{"compound": "NbGe2", "space_group": "P3212", "system": "Au substituting for Ge, 1 in 18", "method": "MS1", "remark": "doubtful: it includes the strain energy of another functional's geometry", "substitution energy [eV]": 0.65}
{"compound": "Cr5Pt3", "space_group": "Cmmm, No. 65", "system": "Au_{Pt} (next to 8 Cr and 4 Pt), 1 out of 12", "method": "BEEF-vdW", "remark": "doubtful: it includes the strain energy of another functional's geometry", "substitution energy [eV]": 1.36}
{"compound": "In7AlP2As6", "space_group": "Pmm2, No. 25", "system": "Sb_{P} (next to 4 In), 1 out of 4", "method": "optB88-vdW", "remark": "doubtful: it includes the strain energy of another functional's geometry", "substitution energy [eV]": 0.50}
{"compound": "In3GaSb4", "space_group": "Cm, No. 8", "system": "Se_{Sb} (site 6 of 8), 1 out of 24", "method": "DFT-LDA", "remark": "doubtful: it includes the strain energy of another functional's geometry", "substitution energy [eV]": -0.45}
{"compound": "CuPS", "space_group": "Pnma, No. 62", "system": "Te_{P}, 1 out of 8", "method": "r2SCAN meta-GGA", "substitution energy [eV]": 1.54}
{"compound": "chalcopyrite zinc germanium phosphide", "system": "Se_{Zn}, 1 out of 8", "method": "r2SCAN meta-GGA", "substitution energy [eV]": 3.19}
{"compound": "LaZr4Se8", "space_group": "R-3m, No. 166", "system": "Hf_{Zr} (site 2 of 2), 1 out of 16", "method": "r2SCAN meta-GGA", "substitution energy [eV]": 0.12}
{"compound": "BaLaF5", "space_group": "C2/c", "system": "K substituting for Ba, 1 in 6", "method": "MACE-MPA-0 (machine-learned potential)", "substitution energy [eV]": 3.85}
{"compound": "Pb5S3Se2", "space_group": "C2/m, No. 12", "system": "P_{S} (site 1 of 2), 1 out of 9", "method": "HSE06 hybrid DFT", "substitution energy [eV]": 2.02}
{"compound": "CrHfCN", "space_group": "Cm, No. 8", "system": "Mn_{Cr}, 1 out of 8", "method": "MACE-MPA-0 (machine-learned potential)", "substitution energy [eV]": 0.30}
{"compound": "D019 Ni3In", "system": "Na_{In}, 1 out of 6", "method": "PET-OMat-S (machine-learned potential)", "substitution energy [eV]": 2.15}
{"compound": "Ca2Ni3AlSi4", "space_group": "P-4m2, No. 115", "system": "Tl_{Al}, 1 out of 4", "method": "PET-MAD-S 1.6 (machine-learned potential)", "substitution energy [eV]": 1.92}
{"compound": "Cs2In2As2O", "space_group": "C2/m", "system": "S substituting for As, 1 in 8", "method": "HSE06 hybrid DFT", "remark": "doubtful: it includes the strain energy of another functional's geometry", "substitution energy [eV]": -0.07}
{"compound": "anti-ThCr2Si2-type La2BiO2", "system": "Cl_{O}, 1 out of 10", "method": "MS1", "remark": "doubtful: it includes the strain energy of another functional's geometry", "substitution energy [eV]": 3.60}
{"compound": "RuPtAl4", "space_group": "R-3m, No. 166", "system": "Hg_{Al} (4-fold site), 1 out of 16", "method": "PET-OMat-S (machine-learned potential)", "substitution energy [eV]": 1.77}
{"compound": "Ag2HgSnS2Te2", "space_group": "C2, No. 5", "system": "In_{Hg}, 1 out of 4", "method": "OFR2", "remark": "doubtful: it includes the strain energy of another functional's geometry", "substitution energy [eV]": -0.39}
{"compound": "HfTiRh6", "space_group": "P4/mmm", "system": "Na substituting for Hf, 1 in 4", "method": "PET-OMat-S (machine-learned potential)", "substitution energy [eV]": 4.47}
{"compound": "Ba2LaTaO6", "space_group": "R-3, No. 148", "system": "Pt_{Ta}, 1 out of 4", "method": "N12", "remark": "doubtful: it includes the strain energy of another functional's geometry", "substitution energy [eV]": 9.14}
{"compound": "beta-nickel monoaluminide", "system": "Sc_{Ni}, 1 out of 16", "method": "r²SCAN-L", "remark": "doubtful: it includes the strain energy of another functional's geometry", "substitution energy [eV]": 2.31}
{"compound": "NiCuSn2", "space_group": "P-3m1, No. 164", "system": "In_{Sn}, 1 out of 18", "method": "HSE06 hybrid DFT", "substitution energy [eV]": 0.14}
{"compound": "Ge3SeTe2", "space_group": "P3m1, No. 156", "system": "S_{Se}, 1 out of 4", "method": "optB86b-vdW", "remark": "doubtful: it includes the strain energy of another functional's geometry", "substitution energy [eV]": -0.12}
{"compound": "chrome carbide", "space_group": "Cmcm, No. 63", "system": "substitutional vanadium on the Cr site (site 1 of 2), 1 out of 18", "method": "DFT (PBEsol)", "substitution energy [eV]": -0.54}
{"compound": "Ca2PtGe3", "space_group": "P6/mmm, No. 191", "system": "Ba_{Ca} (next to 8 Ge and 4 Pt), 1 out of 8", "method": "HSE06 hybrid DFT", "remark": "doubtful: it includes the strain energy of another functional's geometry", "substitution energy [eV]": 0.40}
{"compound": "Al2B3N5", "space_group": "Imm2, No. 44", "system": "Ge_{B} (site 2 of 2), 1 out of 15", "method": "HSE06 hybrid DFT", "remark": "doubtful: it includes the strain energy of another functional's geometry", "substitution energy [eV]": 4.84}
{"compound": "Ti5Rh3", "space_group": "P4/mmm, No. 123", "system": "Ta_{Ti} (site 1 of 3), 1 out of 20", "method": "r²SCAN+SOC", "remark": "doubtful: it includes the strain energy of another functional's geometry", "substitution energy [eV]": 1.08}
{"compound": "LiAlSi", "space_group": "F-43m, No. 216", "system": "Sb_{Si}, 1 out of 16", "method": "WC", "remark": "doubtful: it includes the strain energy of another functional's geometry", "substitution energy [eV]": 0.29}
{"compound": "Pd3Bi2S2", "space_group": "I213, No. 199", "system": "Sn_{Bi}, 1 out of 8", "method": "DFT (PBEsol)", "substitution energy [eV]": -0.26}
{"compound": "InGa6As6Sb", "space_group": "Cm", "system": "Cd substituting for Ga (site 5 of 6), 1 in 18", "method": "HSE06 hybrid DFT", "remark": "doubtful: it includes the strain energy of another functional's geometry", "substitution energy [eV]": 1.11}
{"compound": "AlB2-type magnesium diboride", "space_group": "P6/mmm, No. 191", "system": "Ge_{Mg}, 1 out of 8", "method": "DFT (PBEsol)", "substitution energy [eV]": 1.83}
{"compound": "MgCd3Zn2O6", "space_group": "Pm, No. 6", "system": "In_{Mg}, 1 out of 4", "method": "HSE06 hybrid DFT", "substitution energy [eV]": 2.42}
{"compound": "ScCu6Si2", "space_group": "P4/mmm", "system": "Hf substituting for Sc, 1 in 4", "method": "SOGGA", "remark": "doubtful: it includes the strain energy of another functional's geometry", "substitution energy [eV]": 0.19}
{"compound": "VCrB2", "space_group": "Amm2", "system": "Mo substituting for V, 1 in 7", "method": "PET-OMat-S (machine-learned potential)", "substitution energy [eV]": 0.89}